First-principles data

With optB88-vdW, we obtain for Ge3BrI5 (space group P3m1) a single-crystal elastic constant C33 of 24.14 GPa, a single-crystal elastic constant C44 of 5.43 GPa and a polycrystalline Poisson's ratio ν (Hill average) of 0.291.
Calculations on GaPO$_{4}$ (space group #82) with DFT-PBE yield a single-crystal elastic constant C33 of 56.37 GPa, a single-crystal elastic constant C44 of 21.46 GPa, a polycrystalline Poisson's ratio ν (Hill average) of 0.201, a polycrystalline longitudinal sound velocity of 4.254 km/s, a speed of sound (shear waves, polycrystal) of 2.604 km/s and a Debye temperature (elastic) of 342.5 K.